DFT results

With r²SCAN, we obtain for orthorhombic ZrTiVSi$_3$ in #38 a first-shell Zr bond distance (max.) of 2.874 angstrom. Calculations on monoclinic Hf$_2$Zr$_2$AuCu in #12 (-4.5% (010) biaxial strain) with PBEsol yield a first-shell Zr bond distance (max.) of 3.375 angstrom and a relative change in the (010) interplanar spacing of 5.208 %. Calculations on orthorhombic ZrPtSi in #62 with PBE yield a first-shell Zr bond distance (max.) of 3.503 angstrom. With r²SCAN, we obtain for ZrSi2O6 in C222 a first-shell Zr bond distance (max.) of 1.953 angstrom. Calculations on monoclinic ZrPt$_3$Si$_3$Ge in #6 (+2% (001) biaxial strain) with PBEsol yield a first-shell Zr bond distance (max.) of 3.370 angstrom and a relative change in the (001) interplanar spacing of -2.618 %. Calculations on monoclinic HfZrTi$_4$N$_6$ in #12 (+2.4% axial strain in the [001] direction) with r²SCAN yield a first-shell Zr bond distance (max.) of 2.260 angstrom and a mean lateral strain ε$_{lat}$ of -0.549 %. Calculations on monoclinic ZrTi$_3$Si$_2$Ge$_2$ in #6 (-0.8% (010) biaxial strain) with r²SCAN yield a first-shell Zr bond distance (max.) of 2.957 angstrom and a relative change in the (010) interplanar spacing of 0.580 %. Calculations on orthorhombic ZrTiSi$_2$ in #31 (+0.8% (010) biaxial strain) with PBE yield a first-shell Zr bond distance (max.) of 2.946 angstrom and a relative change in the (010) interplanar spacing of -0.639 %. With r²SCAN, we obtain for monoclinic ZrTi$_3$Si$_3$Ge in #6 (-2.4% (001) biaxial strain) a first-shell Zr bond distance (max.) of 2.949 angstrom and a relative change in the (001) interplanar spacing of 2.221 %. With r²SCAN, we obtain for orthorhombic ZrTi$_3$O$_8$ in #71 (-1% (001) biaxial strain) a first-shell Zr bond distance (max.) of 2.074 angstrom and a relative change in the (001) interplanar spacing of 0.342 %. Calculations on Hf2ZrVO8 in Cmmm (-1.2% biaxial strain in the (001) plane) with r²SCAN yield a first-shell Zr bond distance (max.) of 2.113 angstrom and a relative change in the (001) interplanar spacing of 0.912 %. Calculations on Hf3ZrN2 in Amm2 (at 15 GPa) with r²SCAN yield a first-shell Zr bond distance (max.) of 2.233 angstrom and a volumetric strain of -6.281 %. With PBEsol, we obtain for monoclinic ZrO$_2$ (-1.6% (010) biaxial strain) a first-shell Zr bond distance (max.) of 2.234 angstrom and a relative change in the (010) interplanar spacing of 1.203 %. With PBE, we obtain for orthorhombic ZnZr$_2$NiIn in #65 (under an applied pressure of 5 GPa) a first-shell Zr bond distance (max.) of 2.798 angstrom and a volumetric strain of -4.026 %. Calculations on ZrPdNi2Si4 in Pm (+1.5% biaxial strain in the (001) plane) with PBEsol yield a first-shell Zr bond distance (max.) of 3.256 angstrom and a relative change in the (001) interplanar spacing of -2.570 %. Calculations on orthorhombic Pb$_2$ZrTiO$_6$ in #25 (+1% (010) biaxial strain) with PBEsol yield a first-shell Zr bond distance (max.) of 2.338 angstrom and a relative change in the (010) interplanar spacing of -0.688 %. Calculations on monoclinic BaSc$_2$ZrS$_4$ in #12 (+0.75% (001) biaxial strain) with PBE yield a first-shell Zr bond distance (max.) of 2.725 angstrom and a relative change in the (001) interplanar spacing of -0.674 %. Calculations on BaPbZr2O6 in Amm2 (+4.5% biaxial strain in the (001) plane) with PBEsol yield a first-shell Zr bond distance (max.) of 2.185 angstrom and a relative change in the (001) interplanar spacing of -3.325 %. Calculations on monoclinic HfZrO$_4$ in #11 (-0.8% (001) biaxial strain) with PBEsol yield a first-shell Zr bond distance (max.) of 2.087 angstrom and a relative change in the (001) interplanar spacing of 0.638 %. With PBEsol, we obtain for HfZr2TiO8 in Pm (-2.4% biaxial strain in the (001) plane) a first-shell Zr bond distance (max.) of 2.234 angstrom and a relative change in the (001) interplanar spacing of 2.124 %. Calculations on ZrNb2N3 in Immm (+2% biaxial strain in the (001) plane) with r²SCAN yield a first-shell Zr bond distance (max.) of 2.264 angstrom and a relative change in the (001) interplanar spacing of -1.878 %. Calculations on monoclinic CuZr in #8 (+0.75% (001) biaxial strain) with PBE yield a first-shell Zr bond distance (max.) of 3.339 angstrom and a relative change in the (001) interplanar spacing of -0.932 %. With PBE, we obtain for monoclinic Hf$_4$Zr$_2$C$_3$N$_3$ in #8 (-1.2% (010) biaxial strain) a first-shell Zr bond distance (max.) of 2.363 angstrom and a relative change in the (010) interplanar spacing of 0.656 %. With PBEsol, we obtain for orthorhombic Hf$_2$ZrNbO$_8$ in #25 (+1% axial strain in the [100] direction) a first-shell Zr bond distance (max.) of 2.079 angstrom and a mean lateral strain ε$_{lat}$ of -0.319 %. Calculations on HfZr2TaSi4 in Pmmm (at 4.5 GPa) with PBEsol yield a first-shell Zr bond distance (max.) of 3.009 angstrom and a volumetric strain of -3.202 %. With PBE, we obtain for orthorhombic Zr$_2$CrSi$_6$ in #21 (-3.6% (100) biaxial strain) a first-shell Zr bond distance (max.) of 3.228 angstrom and a relative change in the (100) interplanar spacing of 1.888 %. Calculations on monoclinic ZrWS$_4$ in #10 (under an applied pressure of 1 GPa) with rev-vdW-DF2 yield a first-shell Zr bond distance (max.) of 2.542 angstrom and a volumetric strain of -2.245 %. With PBEsol, we obtain for monoclinic Hf$_2$Zr$_2$Si$_3$Ge in #6 (+2.4% (001) biaxial strain) a first-shell Zr bond distance (max.) of 2.997 angstrom and a relative change in the (001) interplanar spacing of -2.041 %. Calculations on monoclinic HfZrSe$_2$Te$_2$ in #6 (-2% axial strain in the [010] direction) with PBE+D3(BJ) yield a first-shell Zr bond distance (max.) of 2.903 angstrom and a mean lateral strain ε$_{lat}$ of 0.369 %. Calculations on orthorhombic PbZrO$_3$ in #38 (-0.8% (010) biaxial strain) with r²SCAN yield a first-shell Zr bond distance (max.) of 2.215 angstrom and a relative change in the (010) interplanar spacing of 0.617 %. With PBEsol, we obtain for orthorhombic BaSrZr$_2$O$_6$ in #38 (-2.4% axial strain in the [001] direction) a first-shell Zr bond distance (max.) of 2.109 angstrom and a mean lateral strain ε$_{lat}$ of 0.663 %. Calculations on monoclinic Hf$_3$ZrS$_5$Se$_3$ in #8 (+0.5% (100) biaxial strain) with r2SCAN+D3(BJ) yield a first-shell Zr bond distance (max.) of 2.689 angstrom and a relative change in the (100) interplanar spacing of -0.203 %.